| crystal | case | functional | remark | result |
|---|---|---|---|---|
| a-Ta2O5 with a surface OH coverage of 4.7 per nm² | inhibitor layer of (dimethylamino)trimethylsilane (bound by SiMe3(NMe2) + H* → SiC3H9* + C2H7N), 1.27 nm² cell | rev-vdW-DF2//r2SCAN+rVV10 | r2SCAN+rVV10 missed its lab check on layers' densities and losses; one patch of a glass that a learned potential made; the slab has a lower form | saturation coverage θ_sat (filled until no sites remain or further molecules gain over 0.9 eV less than the first) 3.9 molecules per nm² |
| methyl-functionalized amorphous SiO2 (model of SiOCH) with 2.8 Si-CH3/nm² and 1.4 OH/nm² | inhibitor layer of FC6H4NH2 (bound by FC6H4NH2 → C6H5NF* + H*, opening a bond of the surface), 1.45 nm² cell | ωB97M-V//r2SCAN+rVV10 | r2SCAN+rVV10 missed its lab check on layers' densities and losses; one patch of a glass that a learned potential made; the slab may have a lower form; this layer may not form | saturation coverage θ_sat (filled until no sites remain or further molecules gain over 0.7 eV less than the first) 3.4 molecules per nm² |
| clean (111) facet of Cu | inhibitor layer of 1-octanethiol (bound by OctSH → C8H17S* + ½ H2), 1.48 nm² cell | r2SCAN+rVV10 | this method missed its lab check on layers' densities and losses | saturation coverage θ_sat (filled until no sites remain or further molecules gain over 1.4 eV less than the first) 6.1 molecules per nm² |
| hydroxylated m-ZrO2(-111), bridging OH coverage 4.5 nm⁻² | inhibitor layer of pyridine (bound by pyridine → pyridine*), 1.33 nm² cell | r2SCAN+rVV10 | this method missed its lab check on layers' densities and losses; this layer may not form | saturation coverage θ_sat (filled until no sites remain or further molecules gain over 0.5 eV less than the first) 3.8 molecules per nm² |
| a-Al2O3 with a surface OH coverage of 7.2 per nm² | inhibitor layer of butyl(dimethylamino)dimethylsilane (bound by SiMe2(nBu)(NMe2) + H* → SiC6H15* + C2H7N), 1.11 nm² cell | optB88-vdW//r2SCAN+rVV10 | r2SCAN+rVV10 missed its lab check on layers' densities and losses; one patch of a glass that a learned potential made; the slab has a lower form | saturation coverage θ_sat (filled until no sites remain or further molecules gain over 0.5 eV less than the first) 2.7 molecules per nm² |
| bare W(110) | inhibitor layer of C6H6 (bound by C6H6 → C6H5* + ½ H2), 1.48 nm² cell | optB88-vdW//r2SCAN+rVV10 | r2SCAN+rVV10 missed its lab check on layers' densities and losses | saturation coverage θ_sat (filled until no sites remain or further molecules gain over 2.0 eV less than the first) 3.4 molecules per nm² |
| bare WC(0001), ending in W | inhibitor layer of aniline (bound by aniline → C6H6N* + ½ H2), 0.88 nm² cell | optB88-vdW//r2SCAN+rVV10 | r2SCAN+rVV10 missed its lab check on layers' densities and losses; another form of the layer is likelier | saturation coverage θ_sat (filled until no sites remain or further molecules gain over 2.0 eV less than the first) 3.4 molecules per nm² |
| bare Mo(110) | inhibitor layer of chlorotrimethylsilane (bound by SiMe3Cl → SiC3H9* + Cl*), 1.54 nm² cell | rev-vdW-DF2//r2SCAN+rVV10 | r2SCAN+rVV10 missed its lab check on layers' densities and losses; its electronic state is in doubt | saturation coverage θ_sat (filled until no sites remain or further molecules gain over 0.7 eV less than the first) 2.0 molecules per nm² |